thermal ALD of Mo on Mo(110) from Mo((CH3)3CN)2(N(CH3)2)2, then H2O, doses: 10 Pa for 2 s then 100 Pa for 10 s, with 5 s purges by a mean-field microkinetic model on rev-vdW-DF2 (worse than guessing on published processes) (remark: this model missed its lab check; the model has no sink for the precursor's carbon, so any that stays limits growth; saturation is unsure, as dense layers rebuild the surface; no growth of Mo, with solid C favoured; that may be false, as this functional puts deposition too far uphill; not yet steady) → net number of Mo atoms deposited per unit area per cycle at 100 °C 0.00 atoms/nm²
thermal ALD cycle MoF6 → purge → SiCl4 → purge → H2 → purge for Mo3Si on the Si-terminated (110) surface of Mo3Si, doses: 10 Pa for 2 s then 100 Pa for 10 s then 100 Pa for 10 s, with 5 s purges by a mean-field microkinetic model on RPBE//rev-vdW-DF2 (worse than guessing on published processes) (remark: this model missed its lab check; saturation is unsure, as dense layers rebuild the surface; no growth of Mo3Si; that may be false, as this functional puts deposition too far uphill) → net number of Mo atoms deposited per unit area per cycle at 200 °C 0.00 atoms/nm², net number of Si atoms deposited per unit area per cycle at 200 °C 0.00 atoms/nm², net number of Mo atoms deposited per unit area per cycle at 300 °C 0.00 atoms/nm², net number of Si atoms deposited per unit area per cycle at 300 °C 0.00 atoms/nm², net number of Mo atoms deposited per unit area per cycle at 400 °C 0.10 atoms/nm², net number of Si atoms deposited per unit area per cycle at 400 °C 0.00 atoms/nm²
three-step thermal ALD of MoSi2 with MoCl4, SiHCl3 and H2 pulses, in that order, on Si-terminated tetragonal MoSi2(112), doses: 10 Pa for 2 s then 100 Pa for 10 s then 100 Pa for 10 s, with 5 s purges by a mean-field microkinetic model on r2SCAN+rVV10//rev-vdW-DF2 (worse than guessing on published processes) (remark: this model missed its lab check; some by-products' volatility is assumed; no growth of MoSi2, with solid MoCl2 favoured; that may be false, as this functional puts deposition too far uphill) → net number of Mo atoms deposited per unit area per cycle at 100 °C 0.00 atoms/nm², net number of Si atoms deposited per unit area per cycle at 100 °C 0.00 atoms/nm²